First-principles data

We ran r²SCAN on AgIr₅S₈ (space group F-43m) and found that its 450 nm reflectance is 38 %, its 550 nm reflectance is 36 %, its 633 nm reflectance is 36 % and its 650 nm reflectance is 36 %.

We ran r²SCAN on Ra₂EuWO₆ (space group Fm-3m) and found that its 450 nm reflectance is 13 %, its 550 nm reflectance is 11 %, its 633 nm reflectance is 9 % and its 650 nm reflectance is 8 %.

When CaMg₂Ga (space group P4/nmm) is calculated with r²SCAN, the 450 nm reflectance is 76 %, the 550 nm reflectance is 73 %, the 633 nm reflectance is 70 % and the 650 nm reflectance is 70 %.

When La₂Ni₂Sn (space group C2/c) is calculated with r²SCAN, the 450 nm reflectance is 53 %, the 550 nm reflectance is 54 %, the 633 nm reflectance is 53 % and the 650 nm reflectance is 54 %.

When ScCoRuIn (space group F-43m) is calculated with r²SCAN, the 450 nm reflectance is 37 %, the 550 nm reflectance is 55 %, the 633 nm reflectance is 47 % and the 650 nm reflectance is 49 %.

We ran r²SCAN on Zr₃Pt₄Si₄ (space group Immm) and found that its 450 nm reflectance is 47 %, its 550 nm reflectance is 46 %, its 633 nm reflectance is 48 % and its 650 nm reflectance is 48 %.

We ran r²SCAN on SrIrGe (space group P2₁3) and found that its 450 nm reflectance is 48 %, its 550 nm reflectance is 50 %, its 633 nm reflectance is 49 % and its 650 nm reflectance is 48 %.

When Ag₄In₂Ga₅ (space group Immm) is calculated with r²SCAN, the 450 nm reflectance is 80 %, the 550 nm reflectance is 80 %, the 633 nm reflectance is 81 % and the 650 nm reflectance is 81 %.

When Ca₅Rh₂Zn₅ (space group C2/m) is calculated with r²SCAN, the 450 nm reflectance is 55 %, the 550 nm reflectance is 57 %, the 633 nm reflectance is 58 % and the 650 nm reflectance is 59 %.

When Nb4AlSb2 (space group I4/mcm) is calculated with r²SCAN, the 450 nm reflectance is 52 %, the 550 nm reflectance is 53 %, the 633 nm reflectance is 53 % and the 650 nm reflectance is 54 %.

When MgRhIrSn (space group F-43m) is calculated with r²SCAN, the 450 nm reflectance is 45 %, the 550 nm reflectance is 49 %, the 633 nm reflectance is 49 % and the 650 nm reflectance is 49 %.

We ran r²SCAN on SrLaAgIn (space group F-43m) and found that its 450 nm reflectance is 50 %, its 550 nm reflectance is 65 %, its 633 nm reflectance is 56 % and its 650 nm reflectance is 56 %.